Simulation summary

compound	space group	functional	result
Ni12SiB5	Immm	r²SCAN	elastic tensor component C44 58.7 GPa; elastic tensor component C55 102 GPa; elastic tensor component C66 119 GPa
YIr2Al2	P4/nmm	r²SCAN	L* (CIELAB colour) 78; colour parameter a* 4; b* -4; colour coordinate C* (CIELAB) 6
ScTi4In5	P4/mmm	r²SCAN	log-log slope of magnetic moment versus volume 1.89; bulk modulus of elasticity 92.8 GPa
AlTa	Cmmm	r²SCAN	Ta 5d PDOS per atom integrated over occupied states 4.2; occupied Ta 5d band centre relative to E_F -2.45 eV; Al 3p PDOS per atom integrated over occupied states 2.2; occupied Al 3p band centre relative to E_F -3.79 eV
C16H15ClN2O2S	P-1	r2SCAN+rVV10	N 2p PDOS per atom integrated over occupied states 3.6; centroid of the occupied N 2p PDOS (E_VBM = 0) -4.98 eV; S 3p PDOS per atom integrated over occupied states 3.8; centroid of the occupied S 3p PDOS (E_VBM = 0) -3.37 eV; Cl 3p PDOS per atom integrated over occupied states 5.1; centroid of the occupied Cl 3p PDOS (E_VBM = 0) -3.11 eV
MoTiMgO6	P4_2nm	r²SCAN	mean Mg Bader volume 4.6 Å³; mean Ti Bader volume 6.8 Å³; mean Mo Bader volume 8.4 Å³; mean O Bader volume 12.8 Å³
ordered PbSe0.2S0.8	I4/mmm	r2SCAN+rVV10	V_zz(Se) -0.37 ×10²¹ V/m²; Se-site field-gradient asymmetry parameter 0.00
AuAg2Sc	Pmmn	r²SCAN	real dielectric function ε_1(633 nm) -0.02; ε_2 at 633 nm 17
C8H22CeCl3O3	P-1	r2SCAN+rVV10 shifted to the HSE06 gap	long-wavelength limit of the optical refractive index n_∞ 1.52; ε_inf 2.31; refractive index n (λ = 589 nm) 1.53; Δn(λ → ∞) 0.028; optical anisotropy Δn (589 nm) 0.029; Abbe value 85
C18H14ClN3O3	P-1	r2SCAN+rVV10	conduction-band effective mass at 10° from the a axis 2.7 mₑ; electron effective mass at 7° from the b axis 10 mₑ; m_e* (7° from c*) 25 mₑ
Ru2CoW	P4/mmm	r²SCAN	ε_2 at 0.5 eV excluding the intraband (Drude) term 85; ε_2 at 0.75 eV excluding the intraband (Drude) term 58; ε_2 at 1 eV excluding the intraband (Drude) term 55; ε_2 at 1.25 eV excluding the intraband (Drude) term 62; ε_2 at 1.5 eV excluding the intraband (Drude) term 61; ε_2 at 2 eV excluding the intraband (Drude) term 49
BiSc5Sb4	Immm	r2SCAN+rVV10	elastic tensor component C11 123 GPa; elastic tensor component C12 24.8 GPa; elastic tensor component C13 66.2 GPa; elastic tensor component C22 164 GPa; elastic tensor component C23 24.7 GPa; elastic tensor component C33 122 GPa
Y6Ge2TeS3	C2/m	r²SCAN	intensity reflection coefficient at 450 nm 32 %; intensity reflection coefficient at 550 nm 31 %; intensity reflection coefficient at 633 nm 34 %; intensity reflection coefficient at 650 nm 34 %
Cr2MnNa2Se6	C2/m	HSE	calculated bandgap energy 0.30 eV
CaNi3Al2	P6/mmm	r²SCAN	C_abs/V of a small sphere in water (400–700 nm) 28 μm²/μm³; C_abs/V of a small sphere in water (700–1350 nm) 3.9 μm²/μm³
NbHfO4	I4_1md	r²SCAN	m_n* parallel to the (001) plane 1.4 mₑ; effective mass of electrons along the crystallographic c axis 2.9 mₑ